compound & symmetry & system & method & remark & result \\
\hline
TaNbMo2As4 & Pm & - & DFT-PBE & - & shortest distance from Ta to its first shell of neighbours 2.582 Å; longest distance from Ta to its first shell of neighbours 2.779 Å \\
Ta3S4 & C2/m, #12 & - & DFT-PBE & - & shortest distance from Ta to its first shell of neighbours 2.459 Å; longest distance from Ta to its first shell of neighbours 2.839 Å \\
TaTi3Si8 & Cm, #8 & - & DFT-PBEsol & - & shortest distance from Ta to its first shell of neighbours 2.589 Å; longest distance from Ta to its first shell of neighbours 2.872 Å \\
NbTaAsP & Pc, #7 & - & DFT-PBE & - & shortest distance from Ta to its first shell of neighbours 2.566 Å; longest distance from Ta to its first shell of neighbours 2.611 Å \\
TaTiSn2O6 & Pmm2, #25 & +2% biaxial strain parallel to (001) & DFT (r2SCAN) & doubtful & shortest distance from Ta to its first shell of neighbours 1.892 Å; longest distance from Ta to its first shell of neighbours 2.104 Å \\
VTa3O10 & Pm, #6 & +1.5% biaxial strain parallel to (100) & DFT-PBEsol & doubtful & shortest distance from Ta to its first shell of neighbours 1.874 Å; strain normal to the (100) plane -0.736 % \\
TaIrO4 & P21/c & - & DFT (r2SCAN) & - & shortest distance from Ta to its first shell of neighbours 1.991 Å; longest distance from Ta to its first shell of neighbours 2.031 Å \\
Nb3TaTi2N6 & Cm, #8 & - & DFT-PBE & - & shortest distance from Ta to its first shell of neighbours 2.121 Å; longest distance from Ta to its first shell of neighbours 2.215 Å \\